## NH₂NH_ad on the molybdenum (110) facet already bearing Cp ligands at a surface density of 2.3 nm⁻², 1.75 nm² cell
rev-vdW-DF2 results
remark: this method missed its lab check on clean surfaces; the clean surface's cell may differ in width
change in adsorption energy from the clean surface (positive if weaker): 0.26 eV

## amorphous In-Ga-Zn oxide (In:Ga:Zn = 1:2:1), In atom (with a share of the trapped electrons; neighbours O at 2.14, 2.17, 2.28, 2.37 and 2.40 Å; nearest metal In at 2.81 Å; 2.97 Å from the defect) at interstitial H (charge -1; as a hydroxyl; nearest metals Zn at 2.3 Å, Zn at 2.4 Å, Ga at 2.5 Å, In at 2.7 Å and In at 3.0 Å)
HSE06 on r2SCAN geometries results
remark: such values missed their lab check, which had only other elements; a learned potential made the glass; metals trap two of the electrons, and in HSE06 such forms are almost never as stable as charge +1
quadrupole coupling C_Q of ¹¹⁵In: -277 MHz
field-gradient asymmetry η: 0.70

## product complex for HfI₄ + Si(NH₂)₃ → HfI₃ + SiI(NH₂)₃ in the gas phase, doublet; second reactant: a molecular model of a K centre, which is a threefold Si with an unpaired electron; surface modeled: silicon nitride
r2SCAN-D4//ωB97X-D3(BJ) results
remark: not checked against measurements; strong spin-orbit coupling is left out
enthalpy at 298 K relative to the separated reactants: -120.3 kJ/mol

## oxygen-vacancy–fluorine complex near the amorphous SiO₂/amorphous InGaZnO₄ interface (model no. 2), 0.5 Å into the amorphous InGaZnO4 from interface 2
HISS results
remark: one site in one model; the defect moves or rebonds away from this site; a lower structure may be missing; not checked against measurements
passivation reaction energy (negative if exothermic) exchanging atoms with F2 molecules (Fermi level at mid-gap of amorphous InGaZnO4): -3.01 eV
passivation reaction energy (negative if exothermic) from HF, releasing 1/2 H2 (Fermi level at mid-gap of amorphous InGaZnO4): 0.03 eV

## self-standing CeO₂(110) film of 9 cationic layers derived from the bulk Fm-3m fluorite structure, bare
r2SCAN+rVV10 results
remark: the same calculation in HSE06 missed its lab check; the k-mesh can miss a band edge
ionisation energy (from the bulk band edge, mean of both faces): 5.50 eV

## polar orthorhombic (Pca21) ZrO2 with Al on 3.12% of the cation sites, Y on 3.12% of the cation sites and compensating vacancies on 1.56% of the O sites, stress-free, one quasi-random Zr30AlYO63 cell
GGA-PBEsol results
mean static permittivity (at fixed strain): 26.6
static permittivity along the long axis a (at fixed strain): 21.8
static permittivity along b (at fixed strain): 28.6
static permittivity along the polar axis c (at fixed strain): 29.5

## clean β-Si₃N₄(0001) surface, band of the scissor of CH2 bonded to C and N (mixed with the antisymmetric deformation of CH3 bonded to C; the higher in wavenumber of 2 such; one mode per cell) at the reacting site after the step Hf(NEtMe)4 → Hf(NEtMe)3* + NEtMe*, 1.5 nm² cell
GGA-PBEsol results
remark: not checked against measurements; the product may have lower forms
infrared intensity (per cell, field normal to the surface): 6.3 km/mol

## a-HfO₂ with a surface OH coverage of 6.7 per nm², reaction C4H10O3P* + H* → BuPO3H2 at a full inhibitor layer of butylphosphonic acid (bound by BuPO3H2 + OH* → PC4H10O3* + H2O; 3.3 per nm²), 1.19 nm² cell
rev-vdW-DF2//r2SCAN+rVV10 results
remark: r2SCAN+rVV10 missed its lab check on layers' densities and losses; one patch of a glass that a learned potential made; other bonds change too
reaction energy (to the adsorbed products): 0.72 eV
reaction energy (to the separated products): 3.52 eV
desorption energy of the gaseous product: 2.81 eV